Calculated properties

an As dangling bond (backed by one As, one Ga and one In) near the interface of Al2O3 on As-terminated In0.5Ga0.5As(001), 1.4 Å into the In0.5Ga0.5As from interface 2, the lower As-terminated (001) face of In0.5Ga0.5As against Al2O3, total charge 0, reaction: among the atoms of As• + H2S, a step that forms As-S by LC-ωPBE (remark: one path at one site in one model; a more direct path may be much lower; a doubtful saddle; no saddle lies above both ends; not checked against measurements) => transition-state energy, E_TS, with the bare neutral dangling bond and H₂S in the gas phase as the energy zero -0.17 eV